Simulation summary

transition-state theory on r²SCAN+rVV10 (no better than guessing on published processes) predicts that the initial uptake of MoCl5 after the inhibitor pyridine (100 Pa; a full layer wherever it stays) on bare Mo(110) versus AlN(0001), with NH2 on three in four of the top Al atoms and NH3 on the rest (precursor at 10 Pa) (remark: this method missed its lab check on sticking probabilities; first steps on ideal surfaces, not a film's selectivity; the limits are for a further step that takes 1 s or no time; this approach missed its lab check on selectivity; uptake on AlN may be too low; uptake on Mo(110) may be too high) has a lower limit of log10 r_uptake(Mo(110)) − log10 r_uptake(AlN) at 550 °C of -0.9 and an upper bound on log10 of the uptake-rate ratio, Mo(110) to AlN, at 550 °C of 3.8.